First-principles data

PBE0-D3(BJ) run on gas-phase reaction Se(NEt2)2 + H2O → Se(NEt2)(OH) + HNEt2 (remark: not checked against measurements) finished: ΔrH(298 K) = 19.5 kJ/mol, reaction entropy change at 298 K, 1 bar = 42 J/(mol K)
ωB97M-V//ωB97X-D3(BJ) run on gaseous V(OiPr), name: isopropoxovanadium finished: energy change of the cation on relaxation from the neutral geometry = -0.21 eV, energy of the optimised anion relative to the vertically formed anion = -0.09 eV
r²SCAN run on a-InGaZnO4 cooled at a rate of 270 × 10¹² K/s, H atom (neighbours Zn at 1.63 Å (which has 3 O), Zn at 1.70 Å (4 O); nearest O at 2.74 and 2.79 Å) at an O vacancy holding two H (charge +2; as one H on metal and a hydroxyl; the missing O was bonded to 2 In and 2 Zn; nearest metals Zn at 1.7 Å, Zn at 1.9 Å, In at 2.9 Å, In at 3.4 Å and Ga at 3.5 Å) (remark: such values missed their lab check, which had only other elements; a learned potential made the glass; includes a lasting rearrangement of the glass) finished: C_Q(²H) = 0.063 MHz, quadrupole asymmetry parameter η = 0.46
RPBE run on N at the Ru(0001)/TiN(001) coincidence interface, one solute atom per 1.01 nm², matched at 16:11 surface cells, rotated by 4.3°, TiN strained by 3.1% and -0.2% (remark: the same calculation in r2SCAN missed its lab check; an idealized interface, with no sites tried inside the TiN) finished: change in ideal work of separation per segregant atom, Rice-Wang thermodynamic model, segregant on the Ru fracture surface (negative if embrittling) = -1.87 eV
r²SCAN on r²SCAN+rVV10 geometries run on slab model of the orthorhombic Pca21 Hf0.5Zr0.5O2 (001) surface (free-standing, 3 cation layers), polar axis c, Hf and Zr in alternate planes, bare (remark: not checked against measurements) finished: E(parent bulk) − E(monoclinic P21/c bulk) = 55.3 meV per cation
rev-vdW-DF2 run on Si-terminated IrSi(011) slab (axes b < a < c) carrying adsorbed CHNH2 (remark: this method missed its lab check) finished: formation energy referenced to gas-phase CH4, NH3 and H2 = 0.85 eV
r²SCAN run on amorphous In-Ga-Zn-O (In:Ga:Zn = 2:1:3), In atom (with a share of the trapped electrons; neighbours O at 2.02, 2.23, 2.50 and 2.57 Å; H at 2.39 Å; nearest metal Zn at 2.46 Å; 1.86 Å from the defect) at an O vacancy holding one H (charge -1; as H on metal; the missing O was bonded to 1 In, 1 Ga and 2 Zn; nearest metals In at 1.9 Å, Ga at 1.9 Å, Zn at 2.4 Å, Zn at 2.4 Å and Zn at 3.4 Å) (remark: such values missed their lab check, which had only other elements; a learned potential made the glass; it may ionize in a larger cell; metals trap two of the electrons, and in HSE06 such forms are almost never as stable as charge +1) finished: ¹¹⁵In quadrupolar coupling constant C_Q = -564 MHz, quadrupole asymmetry parameter η = 0.47
r²SCAN ΔSCF on r²SCAN+rVV10 geometries run on bare RuAl(110), C atom (in C2H6Al; bonded to 3 H and Al) of reacted AlHMe2 (split into C2H6Al (on Ru) and H (on Ru)), coverage 1.00 per nm² (remark: its lab check passed, but had no case like this; other products may be lower) finished: C 1s binding energy (referenced to the Fermi level, calibrated to one measured line) = 283.45 eV
r²SCAN run on wurtzite AlN with Zn on 16.7% of the cation sites and Hf on 16.7% of the cation sites, (0001) film at -1% biaxial strain, one quasi-random Al32Zn8Hf8N48 cell, single domain (remark: not checked against measurements) finished: e33 piezoelectric coefficient = 1.77 C/m², e31 piezoelectric coefficient = -0.68 C/m², e15 piezoelectric coefficient = -0.36 C/m², e31,f piezoelectric coefficient of a substrate-clamped film = -1.43 C/m²
rev-vdW-DF2 run on stack of two antiparallel PtS2 monolayers slipping from the AbC AcB to the AbC BaC stacking sequence, at +2% biaxial strain, sites lettered from the bottom, anions in capitals (remark: not checked against measurements; sensitive to the choice of valence shells) finished: binding energy between the layers = 21.22 meV/Å^2, potential energy barrier for sliding one layer over the other = 27.53 meV per unit cell, lateral sliding barrier divided by the in-plane cell area = 2.429 meV/Å^2, ideal interlayer shear strength = 590 MPa
r²SCAN with HSE06 band edges run on rutile tin(IV) oxide (P4_2/mnm), phosphorus interstitial, with the pure elements as reservoirs (remark: a lower state may be missing; an unsure finite-size correction; not checked against measurements) finished: defect formation energy with EF halfway between the VBM and CBM = -2.23 eV, q minimizing the formation energy E_f(q) at EF = Eg/2 above the VBM = 5 e
r²SCAN+rVV10//rev-vdW-DF2 run on CH2CH* dissociation to CH2* and CH* on the silicon-terminated (021) surface of C49-phase TiSi2 (a < c < b setting) (remark: not checked against measurements) finished: ΔE of reaction with adsorbates at infinite separation = -0.42 eV
B2GP-PLYP-D3(BJ)//ωB97X-D3(BJ) run on F⁻ + GeCl2⁺ ion-pair channel of gas-phase GeFCl2 under electron impact (remark: not checked against measurements) finished: 0 K thermochemical limit for the reaction = 9.89 eV
BEEF-vdW on rev-vdW-DF2 geometries run on bare monoclinic HfO2(001), ordered monolayer of the thiol C12H23F3S (R-SH → RS* + H*, R = 12,12,12-trifluorododecyl, H* on a surface anion), 3.79 molecules per nm², 1 per cell (remark: this kind of calculation missed its lab check; such changes were mostly too negative) finished: coating-induced vacuum level shift without band bending = 1.45 eV
PBEsol run on wurtzite GaN co-doped with Li (12.5% of cation sites) and Hf (25% of cation sites), stress-free, one quasi-random Ga30Hf12Li6N48 cell (remark: not checked against measurements) finished: longitudinal acoustic velocity along c (open circuit) = 5.34 km/s
PBEsol run on tetragonal (P42/nmc) Hf0.5Zr0.5O2:Gd,F with Gd at a cation-site fraction of 3.12% and F at an anion-site fraction of 1.56%, stress-free, one quasi-random Zr16Hf15GdO63F cell (remark: not checked against measurements) finished: smallest of the three pseudocubic lattice parameters = 5.070 Å, intermediate axis length of the pseudocubic unit cell = 5.072 Å, pseudocubic long-axis length = 5.185 Å
HSE06 run on Ta vacancy in a stack of monoclinic HfO2(001) between TaN(001) electrodes, in the electrode's outer plane at interface 1, at a site bonded to 4 N + 1 O, 7.5×10¹³ per cm² (remark: one site in one model; includes another atom's leaving its site; includes a wider rearrangement of the stack; a hybrid's energy for a metal is a doubtful reference; not checked against measurements) finished: formation energy at the electrode's Fermi level (against bcc Ta) = -0.30 eV
LAK + Boltzmann transport with a constant relaxation time run on MoHfSi (Pnma), r2SCAN structure, axes b < a < c (remark: the same calculation in r2SCAN missed its lab check on Hall coefficients for a constant mean free path; a component's sign depends on the scattering that is assumed) finished: ordinary Hall effect (OHE) coefficient in a weak a-axis magnetic field at 295 K (negative for electrons) = -1.10 ×10⁻¹⁰ m³/C, ordinary low-field Hall coefficient RH for B ∥ b at 295 K (negative for electrons) = -7.83 ×10⁻¹⁰ m³/C, low-field ordinary Hall coefficient RH at 295 K for B ∥ c = 4.07 ×10⁻¹⁰ m³/C, ordinary Hall coefficient R0 in the weak-field limit at 295 K, averaged over directions (negative for electron-like carriers) = -1.62 ×10⁻¹⁰ m³/C
r²SCAN+rVV10//rev-vdW-DF2 run on loss of one Cl atom from adsorbed SiCl2CH2CHCH2 to the surface, forming SiClCH2CHCH2* and Cl*, on Si-terminated CoSi2(111) (remark: the same calculation in rev-vdW-DF2 missed its lab check) finished: ETS − EIS, with the adsorbed reactant as initial state = 0.48 eV
ωB97M-V//ωB97X-D3(BJ) run on gaseous Co(OSi(OH)3)(CO)2 finished: GS spin multiplicity = 3
PBE0-D3(BJ)//ωB97X-D3(BJ) run on gas-phase dissociative ionization e⁻ + WPhF5 → WF5⁺ + Ph + 2 e⁻ (remark: not checked against measurements) finished: 0 K thermochemical limit for the reaction = 11.47 eV
HSE06 on r²SCAN geometries run on amorphous In-Ga-Zn-O (In:Ga:Zn = 4:2:3), O atom (bonded to 2 Ga and 1 Zn; 3.86 Å from the defect) at interstitial H (charge -1; as a hydroxyl; nearest metals Zn at 2.4 Å, Ga at 2.5 Å, Zn at 3.0 Å, In at 3.2 Å and Ga at 3.3 Å) (remark: such values missed their lab check; a learned potential made the glass; it may ionize in a larger cell; metals trap two of the electrons, and in HSE06 such forms are almost never as stable as charge +1; includes a lasting rearrangement of the glass) finished: ¹⁷O quadrupolar coupling constant C_Q = 6.00 MHz
RPBE//rev-vdW-DF2 run on Al–F bond cleavage in Al(N(CH3)2)2F* to give Al(N(CH3)2)2* and F* on the Al-terminated (110) surface of Al3Ti (remark: this method puts whole depositions too far uphill) finished: ΔE of reaction with adsorbates at infinite separation = 0.37 eV
rev-vdW-DF2 on r²SCAN+rVV10 geometries run on Al on free-standing pristine graphene under +6% biaxial strain (tensile) (remark: not checked against measurements) finished: barrier to cross the sheet from its landing position = 6.15 eV
r²SCAN-D4//ωB97X-D3(BJ) run on gaseous AlH2(NHtBu), name: (tert-butylamido)dihydridoaluminium (remark: not checked against measurements) finished: IP_ad = 8.11 eV
ωB97M-V//r²SCAN+rVV10 run on hydroxylated α-Al2O3(0001) surface (15.3 bridging OH nm⁻²), reaction O-H* + GaEt3 → O-GaEt2* + C2H6 (first ligand exchange), 1.37 nm² cell (remark: not checked against measurements) finished: precursor-state adsorption energy before reaction (negative = bound) = -1.32 eV, energy of reaction between isolated reactants and isolated products = -1.61 eV, E(separated products, best site found) − E(separated reactants) = -1.70 eV, reaction energy from separated reactants to adsorbed products, before desorption = -1.96 eV, desorption energy of the gaseous product = 0.36 eV
ωB97M(2)//PBE0-D3(BJ) run on gas-phase reaction LaCp3(py) → LaCp3 + pyridine, py: pyridine (remark: not checked against measurements) finished: enthalpy of bond dissociation at 298 K = 86.2 kJ/mol
HSE06-D3(BJ)//r²SCAN+rVV10 run on pristine anatase TiO2(001), etch step CHF3(g) → CF2 (near the surface, with no covalent bond to it) + F (on 1 Ti) + H (on 1 O) (CHF3 breaking its C-F bond), 1.28 nm² cell (remark: not checked against measurements; a higher saddle may lie on the way; the saddle covers only a later part of the step; the saddle covers only part of the step) finished: transition-state energy relative to the final state, ETS − EFS = 0.22 eV
ωB97X-D3(BJ) run on gaseous AlCl3(CO), name: carbonyltrichloroaluminium finished: zero-point vibrational energy = 0.337 eV, min. harmonic vib. freq. = 59 1/cm, highest vibrational frequency in the harmonic approximation = 2328 1/cm
r²SCAN+rVV10 run on initially adsorbate-free monoclinic ZrO2(-111) after uptake of 6.8 HCl per nm², reaction HCl(g) → HCl(surface, split or whole), 1.33 nm² cell (remark: not checked against measurements; a rebuilt layer, which a real surface needn't reach) finished: average ΔE of reaction over the coverage range from zero to the present coverage = -1.51 eV, mean energy of reaction for raising the coverage from 5.3 per nm² to this value = -0.79 eV
r²SCAN run on amorphous In-Zn-O with In:Zn = 1:3, O atom (bonded to 1 In and 3 Zn; 3.89 Å from the defect) at an O vacancy holding one H (charge +1; as H on metal; the missing O was bonded to 1 In and 3 Zn; nearest metals Zn at 1.7 Å, In at 2.1 Å, Zn at 2.2 Å, Zn at 2.5 Å and Zn at 3.1 Å) (remark: not checked against measurements; a learned potential made the glass; without the cell's charged background, about 0.2 eV higher per unit of positive charge; with the core hole its sign may differ) finished: O 1s BE shift (initial state only) vs. mean O BE of the defect-free film = 0.15 eV, initial-state contribution to the O 1s binding energy shift, referenced to the same atom with no defect present = 0.01 eV
ωB97M-V/SMD//B3LYP-D4 run on the aqueous reaction HCl + Si(OH)3(NHSiH3) → SiH3(NH2) + SiCl(OH)3, undissociated molecules at 1 mol/L in pure water, no explicit solvent (remark: checked against only a few measurements) finished: ΔG_rxn at 25 °C = -27.7 kJ/mol, ΔE_rxn (electronic) = -24.5 kJ/mol